Calculations on Pd3Co3FeMn (space group R-3m, No. 166) with PET-OMat-S (machine-learned potential) yield an enthalpy of formation of 0.02 eV per atom. Calculations on NbMoN2 (space group I4_1/amd, No. 141) with MACE-MPA-0 (machine-learned potential) yield an enthalpy of formation of -0.47 eV per atom. With PBE, we obtain for Ti4MnMgO8 (space group F-43m, No. 216) (remark: doubtful: it includes the strain energy of another functional's geometry) an enthalpy of formation of -2.65 eV per atom. With PBE+U, we obtain for Mn2Na2Sb2O7 (space group P-3m1, No. 164) an enthalpy of formation of -1.76 eV per atom. Calculations on Mn3O2F4 (space group Pmn2_1, No. 31) with PBE yield an enthalpy of formation of -2.12 eV per atom. Calculations on a 2D sheet of WSe2 with MS2 yield an enthalpy of formation of -0.56 eV per atom. With revPBE, we obtain for NiMoSi (space group F-43m, No. 216) an enthalpy of formation of 0.02 eV per atom. Calculations on Ga2Se2Te (space group R3m, No. 160) with rev-vdW-DF2 yield an enthalpy of formation of -0.33 eV per atom. With PBE, we obtain for ZrHf2C3 (space group I4/mmm, No. 139) (remark: doubtful: it includes the strain energy of another functional's geometry) an enthalpy of formation of -0.96 eV per atom. Calculations on NbTaY2O8 (space group P2, No. 3) with r²SCAN yield an enthalpy of formation of -3.56 eV per atom. Calculations on Hf3SnSe2Te6 (space group P3m1, No. 156) with r2SCAN+rVV10 (remark: doubtful: it includes the strain energy of another functional's geometry) yield an enthalpy of formation of -0.68 eV per atom. With PBEsol, we obtain for SnZrSr2O6 (space group I4/m, No. 87) an enthalpy of formation of -2.89 eV per atom.